Compound & Symmetry & Theory & Result \\
\hline
BiTb$_3$Li$_4$Se$_8$ & R-3m, No. 166 & r2SCAN & effective hole mass parallel to the ab plane 0.65 m_e; m*$_h$,∥c 0.87 m_e \\
orthorhombic ZnGeN$_2$ & Pna2$_1$, No. 33 & r2SCAN & m$_h$* (∥ a) 0.77 m_e; hole mass along the b-axis 1.9 m_e; m*$_h$,∥c 2.4 m_e \\
CdCu$_2$SiTeSe$_3$ & Cm, No. 8 & r2SCAN & hole mass along the b-axis 0.46 m_e; hole effective mass at 20 degrees from the direction perpendicular to the ab plane 0.70 m_e; effective mass of holes at 20° to the a-axis 1.6 m_e \\
CsMgP & P4/nmm & r2SCAN+rVV10 & effective hole mass parallel to the ab plane 0.72 m_e; m*$_h$,∥c 10 m_e \\
SmNd$_3$Rb$_4$Se$_8$ & R-3m, No. 166 & r2SCAN+rVV10 & effective hole mass parallel to the ab plane 0.54 m_e; m*$_h$,∥c 3.1 m_e \\
P4O9 & R-3c & r2SCAN+rVV10 & effective hole mass parallel to the ab plane 4.8 m_e; m*$_h$,∥c 2.6 m_e \\
SnCs$_2$As$_2$O$_6$ & P-3m1, No. 164 & r2SCAN & effective hole mass parallel to the ab plane 3.2 m_e; m*$_h$,∥c 2.0 m_e \\
Ni$_2$ZnO$_4$ & I4$_1$/a, No. 88 & r2SCAN+U & effective hole mass parallel to the ab plane 1.8 m_e; m*$_h$,∥c 1.7 m_e \\